Mo(110) with an adlayer of H atoms, periodic surface cell of 1.12 square nanometres by r²SCAN+rVV10//rev-vdW-DF2 → mean formation energy per adsorbate (0.9 per nm², against H2(g)) -0.81 eV, mean formation energy per adsorbate (2.7 per nm², against H2(g)) -0.84 eV, mean formation energy per adsorbate (5.3 per nm², against H2(g)) -0.83 eV, mean formation energy per adsorbate (8.0 per nm², against H2(g)) -0.85 eV, mean formation energy per adsorbate (10.7 per nm², against H2(g)) -0.84 eV, mean formation energy per adsorbate (14.3 per nm², against H2(g)) -0.83 eV
an adlayer of SiH on Si-terminated C49-TiSi2(021) (axes a < c < b), 1.36 nm² cell by rev-vdW-DF2 (remark: not checked against measurements; the surface itself rearranges) → mean formation energy per adsorbate (11.1 per nm², against SiH4(g) and H2(g)) -0.35 eV
Al(CH3)* on Pt(111), periodic surface cell of 1.29 square nanometres by optB88-vdW//rev-vdW-DF2 (remark: not checked against measurements; the surface itself rearranges; a forced packing, past saturation) → mean formation energy per adsorbate (10.9 per nm², against Al(s), CH4(g) and H2(g)) -1.13 eV
CN adlayer on the Ru/Si-terminated RuSi(110) surface (CsCl structure), periodic surface cell of 0.97 square nanometres by optB88-vdW//rev-vdW-DF2 (remark: not checked against measurements; the surface itself rearranges) → mean formation energy per adsorbate (8.2 per nm², against CH4(g), NH3(g) and H2(g)) 2.62 eV
adlayer of Me-amd on Al/Rh-terminated RhAl(110), 1.77 nm² cell, Me-amd: N,N'-dimethylacetamidinate by optB88-vdW//rev-vdW-DF2 (remark: not checked against measurements; a forced packing, past saturation) → mean formation energy per adsorbate (4.5 per nm², against CH4(g), NH3(g) and H2(g)) 4.06 eV
CH3C* on Ru(10-15), periodic surface cell of 1.35 square nanometres by r²SCAN+rVV10//rev-vdW-DF2 (remark: a forced packing, past saturation) → mean formation energy per adsorbate (12.6 per nm², against CH4(g) and H2(g)) 2.17 eV
W(110) with an adlayer of Cl atoms, periodic surface cell of 1.14 square nanometres by r²SCAN+rVV10//rev-vdW-DF2 → mean formation energy per adsorbate (0.9 per nm², against Cl2(g)) -3.14 eV, mean formation energy per adsorbate (3.5 per nm², against Cl2(g)) -3.16 eV, mean formation energy per adsorbate (5.3 per nm², against Cl2(g)) -3.10 eV, mean formation energy per adsorbate (7.0 per nm², against Cl2(g)) -2.94 eV, mean formation energy per adsorbate (8.8 per nm², against Cl2(g)) -2.83 eV, mean formation energy per adsorbate (10.5 per nm², against Cl2(g)) -2.69 eV
an adlayer of CH3O on Ni/Si-terminated NiSi(111), 1.16 nm² cell by r²SCAN+rVV10//rev-vdW-DF2 (remark: not checked against measurements; may be far too high, as forms that rebuild the surface were set aside) → mean formation energy per adsorbate (10.4 per nm², against CH4(g), H2O(g) and H2(g)) 0.43 eV
an adlayer of NH2 on Ni-terminated δ-Ni2Si(100) (axes b < a < c), 1.05 nm² cell by r²SCAN+rVV10//rev-vdW-DF2 (remark: not checked against measurements) → mean formation energy per adsorbate (1.0 per nm², against NH3(g) and H2(g)) -0.93 eV, mean formation energy per adsorbate (3.8 per nm², against NH3(g) and H2(g)) -0.75 eV, mean formation energy per adsorbate (5.7 per nm², against NH3(g) and H2(g)) -0.59 eV, mean formation energy per adsorbate (7.6 per nm², against NH3(g) and H2(g)) -0.49 eV, mean formation energy per adsorbate (9.6 per nm², against NH3(g) and H2(g)) -0.32 eV
an adlayer of atomic H on Cu(111), 0.9 nm² cell by optB88-vdW//rev-vdW-DF2 → mean formation energy per adsorbate (15.5 per nm², against H2(g)) -0.11 eV, mean formation energy per adsorbate (17.7 per nm², against H2(g)) -0.07 eV
MeCp-covered Rh(211), periodic surface cell of 1.78 square nanometres by RPBE//rev-vdW-DF2 (remark: not checked against measurements; a forced packing, past saturation) → mean formation energy per adsorbate (3.9 per nm², against CH4(g) and H2(g)) 7.64 eV, mean formation energy per adsorbate (4.5 per nm², against CH4(g) and H2(g)) 7.94 eV
NH adlayer on Si-terminated NbSi2(10-12), periodic surface cell of 1.53 square nanometres by optB88-vdW//rev-vdW-DF2 (remark: not checked against measurements; the surface itself rearranges) → mean formation energy per adsorbate (2.0 per nm², against NH3(g) and H2(g)) -1.07 eV, mean formation energy per adsorbate (3.9 per nm², against NH3(g) and H2(g)) -0.96 eV, mean formation energy per adsorbate (5.9 per nm², against NH3(g) and H2(g)) -0.81 eV, mean formation energy per adsorbate (7.8 per nm², against NH3(g) and H2(g)) -0.75 eV, mean formation energy per adsorbate (9.8 per nm², against NH3(g) and H2(g)) -0.71 eV, mean formation energy per adsorbate (13.7 per nm², against NH3(g) and H2(g)) -0.61 eV
C-covered CoSi2(111) surface with Si termination (atomic C adlayer), periodic surface cell of 1.12 square nanometres by rev-vdW-DF2 (remark: not checked against measurements; the surface itself rearranges; at best metastable in rev-vdW-DF2; may be far too high, as forms that rebuild the surface were set aside) → mean formation energy per adsorbate (11.7 per nm², against CH4(g) and H2(g)) 2.49 eV
CN-covered N-terminated ε-TaN(10-11) surface, periodic surface cell of 1.12 square nanometres by RPBE//rev-vdW-DF2 (remark: not checked against measurements; the surface itself rearranges; a forced packing, past saturation) → mean formation energy per adsorbate (12.5 per nm², against CH4(g), NH3(g) and H2(g)) 3.45 eV
an adlayer of atomic O on Si-terminated PtSi(011) (axes b < a < c), 1.58 nm² cell by RPBE//rev-vdW-DF2 (remark: not checked against measurements; the surface itself rearranges; lies above a mixture of thinner and denser layers in rev-vdW-DF2; may be far too high, as forms that rebuild the surface were set aside) → mean formation energy per adsorbate (10.1 per nm², against O2(g)) -2.42 eV
adsorbed layer of CH on Si-terminated MnP-type RhSi(011), indexed with b < a < c, periodic surface cell of 1.58 square nanometres by r²SCAN+rVV10//rev-vdW-DF2 (remark: not checked against measurements) → mean formation energy per adsorbate (0.6 per nm², against CH4(g) and H2(g)) 2.06 eV